DFT results

Crystal	Symmetry	Theory	Remark	E_f [eV/atom]
In4GaSb5	R3m	r²SCAN	-	-0.2
SnPbGe2Te6	P312	r2SCAN+rVV10	-	-0.2
LiSbTe2	P4mm	r²SCAN	-	-0.5
GaAl2BAs4	Pmm2	WC	-	-0.2
barium palladium gold phosphide Ba2PdAuP2	P-6m2	DFT-LDA	doubtful: it includes the strain energy of another functional's geometry	-1.0
intermetallic SrCaPt2Ga2	P-3m1	GGA-PBEsol	-	-0.8
InGeTe	R-3m	r²SCAN	doubtful: it includes the strain energy of another functional's geometry	-0.3
intermetallic HfGa2Al3	P-4m2	r²SCAN	-	-0.2
Al6GaP3As4	R3m	optB88-vdW	doubtful: it includes the strain energy of another functional's geometry	-0.6
SnSi5C6	P31m	mBEEF	-	-0.1
Cu2AlGaSTe3	P1	r2SCAN+D3(BJ)-ATM	doubtful: it includes the strain energy of another functional's geometry	-0.5
K4Se3S	P3m1	rev-vdW-DF2	-	-1.0
Ti2SSe3	P-3m1	vdW-DF-cx	-	-1.3
B3 beryllium telluride	-	GGA-PBEsol	-	-0.3
ZnScZr2	P4mm	r²SCAN	-	-0.2
Ga3AlNAs3	Amm2	PET-MAD-S 1.6 (machine-learned potential)	-	-0.3